First-principles data

Pd2Cu2Al3 (R-3m) | r2SCAN | Pd-site V_zz -2.30 ×10²¹ V/m² | asymmetry parameter η of the Pd EFG tensor 0.00 | Pd quadrupolar coupling magnitude 36.7 MHz | highest Pd NQR frequency 11.0 MHz | Cu-site V_zz -1.38 ×10²¹ V/m² | asymmetry parameter η of the Cu EFG tensor 0.00